Simulation summary

Crystal  Space group  Case  Functional  Remark  Result
4H-SiC  P6<sub>3</sub>mc, No. 186  interstitial H atom next to a vacancy on the Si sublattice, 4H polytype, charge -3, Cs symmetry, atom: the defect's H, with 1 C as neighbours  DFT-r2SCAN  further local modes may be missing  largest eigenvalue of the on-site force-constant matrix (all other atoms held fixed) 29.6 eV/Å²; on-site force constant along the intermediate principal axis (all other atoms fixed) 3.40 eV/Å²; on-site force constant along the softest direction (all other atoms fixed) 3.31 eV/Å²; decrease in harmonic zero-point energy on replacing hydrogen with deuterium 84 meV
Si  -  N substitutional next to a C substitutional, charge 0, C3v symmetry, atom: the defect's C, with 3 Si as neighbours  DFT-r2SCAN  -  largest eigenvalue of the on-site force-constant matrix (all other atoms held fixed) 19.8 eV/Å²; on-site force constant along the intermediate principal axis (all other atoms fixed) 19.6 eV/Å²; on-site force constant along the softest direction (all other atoms fixed) 5.76 eV/Å²